r2SCAN gives Sb substituting for Zn (12-fold site) in Zr3Zn3N (space group Fd-3m) (1 in 12) a lattice parameter along the a axis of 12.17 Å, an average nearest-neighbor distance at the 12-coordinate dopant site of 2.933 Å and a relative change in mean atomic volume of 2.161 %.

PBEsol+DMFT gives Ir-site Pb in A15 V3Ir (space group Pm-3n, no. 223) (Pb doping level: 25%) a max. long-lived d moment (PM state) of 0.216 μ_B and a largest instantaneous d-electron local moment of 1.887 μ_B.

PBEsol predicts that Re6Fe6Al3Ga (space group Fmm2, no. 42) has a cell volume per atom of 13 A^3/atom.

PBEsol predicts that Al substituting for Cd in Cu2CdSnTe4 (space group I-42m) (1 in 4) has a substitution energy E_sub of 0.2 eV.